DFT results

compound; system; theory; remark; result
reaction Si(OH)F₂-OSi(OH)₃ + HF + HCl (aq, Si-O cleavage, SiO₂ cluster model); 3 further explicit waters, etchant at 1 mol/L, its parts already together, associative path; ωB97M-V/SMD//B3LYP-D4; "this method missed its lab check; the change with temperature is unreliable"; "Gibbs energy barrier at 80 °C (largest rise from the reactants or any minimum reached first) 47.8 kJ/mol; log10 of the Eyring rate per bond in s⁻¹ (80 °C, 1 mol/L of preassociated etchant) 5.8"
aqueous cleavage of the Sn-O bond of Sn(CH3)2(OH)-OSn(OH)2CH3 (a cluster model of a tin-oxo resist) by H2O2 (keeping its O-O bond); 3 further explicit waters, etchant at 1 mol/L, a path on which the metal first binds the new group; ωB97M-V/SMD//B3LYP-D4; "this method missed its lab check; the change with temperature is unreliable; rough, as its top isn't a saddle; the metal has fewer neighbors than in many solids, so may react far more easily than its film; the metal may hold too few waters; ωB97M-V's barriers on metals are below measured ones; forms with a further bridge, which can be much lower, were left out"; "Gibbs energy barrier at 80 °C (largest rise from the reactants or any minimum reached first) 25.7 kJ/mol; log10 of the Eyring rate per bond in s⁻¹ (80 °C, 1 mol/L of etchant) 9.1"